Simulation summary

With r2SCAN meta-GGA, we obtain for Ca4Zr3TaN8 (No. 166) a field gradient Vzz (Zr) of 3.48 ×10²¹ V/m², a field gradient's asymmetry (Zr) of 0.84, a quadrupole coupling size (Zr) of 14.8 MHz, a highest NQR line (Zr) of 4.02 MHz, a field gradient Vzz (Ta) of 1.89 ×10²¹ V/m² and a field gradient's asymmetry (Ta) of 0.00.

Calculations on barite-type cesium perchlorate with r2SCAN meta-GGA yield a field gradient Vzz (Cs) of -2.91 ×10²¹ V/m², a field gradient's asymmetry (Cs) of 0.24, a quadrupole coupling size (Cs) of 0.241 MHz, a highest NQR line (Cs) of 0.051 MHz, a field gradient Vzz (Cl) of -0.29 ×10²¹ V/m² and a field gradient's asymmetry (Cl) of 0.76.

Calculations on B2CS (No. 122) with r2SCAN meta-GGA yield a field gradient Vzz (B) of -2.20 ×10²¹ V/m², a field gradient's asymmetry (B) of 0.54, a quadrupole coupling size (B) of 2.16 MHz, a highest NQR line (B) of 1.13 MHz, a field gradient Vzz (C) of 0.26 ×10²¹ V/m² and a field gradient's asymmetry (C) of 0.00.

With r2SCAN+rVV10, we obtain for copper tungsten selenide (No. 111) a field gradient Vzz (Se) of -7.54 ×10²¹ V/m² and a field gradient's asymmetry (Se) of 0.89.

With r2SCAN+U, we obtain for NaTl2Ni2F7 (No. 139) a field gradient Vzz (Na) of 0.025 ×10²¹ V/m², a field gradient's asymmetry (Na) of 0.01, a quadrupole coupling size (Na) of 0.062 MHz, a highest NQR line (Na) of 0.031 MHz, a field gradient Vzz (Tl) of 3.67 ×10²¹ V/m² and a field gradient's asymmetry (Tl) of 0.00.

With r2SCAN meta-GGA, we obtain for ZrNiSi2 (No. 71) a field gradient Vzz (Ni) of -1.27 ×10²¹ V/m², a field gradient's asymmetry (Ni) of 0.72, a quadrupole coupling size (Ni) of 4.99 MHz and a highest NQR line (Ni) of 2.71 MHz.

With r2SCAN meta-GGA, we obtain for GdPaMn4Si4 (No. 123) a field gradient Vzz (Gd) of -3.54 ×10²¹ V/m², a field gradient's asymmetry (Gd) of 0.81, a quadrupole coupling size (Gd) of 109 MHz, a highest NQR line (Gd) of 60.0 MHz, a field gradient Vzz (Mn) of -1.76 ×10²¹ V/m² and a field gradient's asymmetry (Mn) of 0.65.

With r2SCAN meta-GGA, we obtain for Y2RhAu3Ga4 (No. 115) a field gradient Vzz (Y) of 3.25 ×10²¹ V/m², a field gradient's asymmetry (Y) of 0.32, a field gradient Vzz (Rh) of -3.80 ×10²¹ V/m² and a field gradient's asymmetry (Rh) of 0.00.

With r2SCAN meta-GGA, we obtain for Hf2TiNi3PdAs4 (No. 6) a field gradient Vzz (Ti) of -1.82 ×10²¹ V/m², a field gradient's asymmetry (Ti) of 0.58, a quadrupole coupling size (Ti) of 10.8 MHz and a highest NQR line (Ti) of 2.24 MHz.

With r2SCAN meta-GGA, we obtain for Sr2MgAg4Zn3 (No. 115) a field gradient Vzz (Sr) of 1.67 ×10²¹ V/m², a field gradient's asymmetry (Sr) of 0.32, a quadrupole coupling size (Sr) of 12.3 MHz, a highest NQR line (Sr) of 2.04 MHz, a field gradient Vzz (Mg) of -0.19 ×10²¹ V/m² and a field gradient's asymmetry (Mg) of 0.00.

Calculations on CaZrSiO5 (No. 15) with r2SCAN meta-GGA yield a field gradient Vzz (Ca) of 6.36 ×10²¹ V/m², a field gradient's asymmetry (Ca) of 0.86, a quadrupole coupling size (Ca) of 6.27 MHz, a highest NQR line (Ca) of 1.24 MHz, a field gradient Vzz (Zr) of -15.0 ×10²¹ V/m² and a field gradient's asymmetry (Zr) of 0.25.

With r2SCAN meta-GGA, we obtain for BaCeCrN4 (No. 11) a field gradient Vzz (Ba) of -7.76 ×10²¹ V/m², a field gradient's asymmetry (Ba) of 0.81, a quadrupole coupling size (Ba) of 44.3 MHz, a highest NQR line (Ba) of 24.4 MHz, a field gradient Vzz (Ce) of 14.9 ×10²¹ V/m² and a field gradient's asymmetry (Ce) of 0.51.

With r2SCAN+rVV10, we obtain for C28H29NO5 (No. 1) a field gradient Vzz (N) of -10.8 ×10²¹ V/m², a field gradient's asymmetry (N) of 0.06, a quadrupole coupling size (N) of 5.34 MHz and a highest NQR line (N) of 4.08 MHz.

Calculations on Ti12Al3Sb (No. 47) with r2SCAN meta-GGA yield a field gradient Vzz (Sb) of 1.96 ×10²¹ V/m², a field gradient's asymmetry (Sb) of 0.04, a quadrupole coupling size (Sb) of 25.7 MHz and a highest NQR line (Sb) of 7.70 MHz.

With r2SCAN meta-GGA, we obtain for Mg5NiCu4 (No. 123) a field gradient Vzz (Ni) of -0.86 ×10²¹ V/m², a field gradient's asymmetry (Ni) of 0.00, a quadrupole coupling size (Ni) of 3.35 MHz and a highest NQR line (Ni) of 1.68 MHz.

With r2SCAN meta-GGA, we obtain for Ba2Cu5Si4 (C2/m) a field gradient Vzz (Ba) of 11.2 ×10²¹ V/m², a field gradient's asymmetry (Ba) of 0.26, a quadrupole coupling size (Ba) of 63.7 MHz and a highest NQR line (Ba) of 32.2 MHz.

Calculations on Li4Ce3YSe8 (R-3m) with r2SCAN meta-GGA yield a field gradient Vzz (Y) of 0.67 ×10²¹ V/m² and a field gradient's asymmetry (Y) of 0.00.

With r2SCAN+rVV10, we obtain for Cs2GaAlSe4 (No. 5) a field gradient Vzz (Ga) of -1.03 ×10²¹ V/m², a field gradient's asymmetry (Ga) of 0.01, a quadrupole coupling size (Ga) of 4.27 MHz, a highest NQR line (Ga) of 2.14 MHz, a field gradient Vzz (Al) of -0.22 ×10²¹ V/m² and a field gradient's asymmetry (Al) of 0.02.

Calculations on Ni6Ge2P (No. 189) with r2SCAN meta-GGA yield a field gradient Vzz (Ge) of 7.55 ×10²¹ V/m², a field gradient's asymmetry (Ge) of 0.00, a quadrupole coupling size (Ge) of 35.8 MHz, a highest NQR line (Ge) of 5.97 MHz, a field gradient Vzz (P) of -1.64 ×10²¹ V/m² and a field gradient's asymmetry (P) of 0.00.

With r2SCAN meta-GGA, we obtain for Nb3Si2 (P4/mbm) a field gradient Vzz (Si) of -1.60 ×10²¹ V/m² and a field gradient's asymmetry (Si) of 0.99.

With r2SCAN meta-GGA, we obtain for YbPdF4 (I4/mcm) a field gradient Vzz (F) of -5.36 ×10²¹ V/m² and a field gradient's asymmetry (F) of 0.71.

With r2SCAN meta-GGA, we obtain for LaYGa2O6 (No. 26) a field gradient Vzz (La) of -12.1 ×10²¹ V/m², a field gradient's asymmetry (La) of 0.74, a quadrupole coupling size (La) of 60.3 MHz, a highest NQR line (La) of 12.2 MHz, a field gradient Vzz (Y) of -6.46 ×10²¹ V/m² and a field gradient's asymmetry (Y) of 0.13.

With r2SCAN meta-GGA, we obtain for Sr2InSn (No. 11) a field gradient Vzz (In) of 4.97 ×10²¹ V/m², a field gradient's asymmetry (In) of 0.24, a quadrupole coupling size (In) of 92.8 MHz, a highest NQR line (In) of 15.4 MHz, a field gradient Vzz (Sn) of 4.24 ×10²¹ V/m² and a field gradient's asymmetry (Sn) of 0.39.

With r2SCAN+rVV10, we obtain for potassium hexachlorotechnetate (No. 225) a field gradient Vzz (K) of 0.00 ×10²¹ V/m², a field gradient Vzz (Tc) of -0.015 ×10²¹ V/m², a field gradient's asymmetry (Tc) of 0.00, a quadrupole coupling size (Tc) of 0.046 MHz, a highest NQR line (Tc) of 0.008 MHz and a field gradient Vzz (Cl) of 13.7 ×10²¹ V/m².